Computed values

compound, space group, system, method, WGP ER (λ = 248 nm) [dB], wire-grid polarizer transmittance at 248 nm [%]
CaBi4Nb2O11Te, Pmc21, "gap: HSE06, wavelength: 248, period: 100, width: 30, height: 150", "Meep, on r2SCAN with the gap of HSE06", 48.5, 39
tetragonal BiCuOS (bismuth copper oxysulfide), "P4/nmm, No. 129", -, "Meep, on r2SCAN+rVV10 with the gap of HSE06", 42.3, 43
As2Te, P-3m1, -, "Meep, on r2SCAN+D4", 18.7, 45
delafossite CuRhO2, R-3m, "gap: HSE06, wavelength: 248, period: 100, width: 30, height: 150", "Meep, on PBEsol with the gap of HSE06", 46.4, 38
rhombohedral Ir7PtBi6Sb3S7, "R3, No. 146", -, "Meep, on r2SCAN+rVV10 with the gap of HSE06", 37.2, 44
trigonal Re3TcRu2B9, "P3m1, No. 156", -, "Meep, on r2SCAN", 40.5, 40
monoclinic KGaTe2, "C2/c, No. 15", "gap: HSE06, wavelength: 248, period: 100, width: 30, height: 150", "Meep, on r2SCAN with the gap of HSE06", 55.8, 41
monoclinic Li8InGa7Te16, "P2, No. 3", -, "Meep, on r2SCAN+rVV10 with the gap of HSE06", 61.9, 41